{"formula": "sapphire (Al2O3)", "case": "Bi dopant on an Al site, isotropic average, with 1e20 neutral defects per cm³", "xc": "HSE06 (partly with r2SCAN force constants) + T-matrix and Boltzmann transport", "remark": "the same calculation in r2SCAN missed its lab check; may not be converged in the phonon mesh", "lattice contribution to thermal conductivity at 300 K including boundary scattering with Lb = 20 nm [W m-1 K-1]": 10.1, "lattice contribution to thermal conductivity at 300 K including boundary scattering with Lb = 100 nm [W m-1 K-1]": 14.8, "lattice contribution to thermal conductivity at 300 K including boundary scattering with Lb = 1000 nm [W m-1 K-1]": 19.7}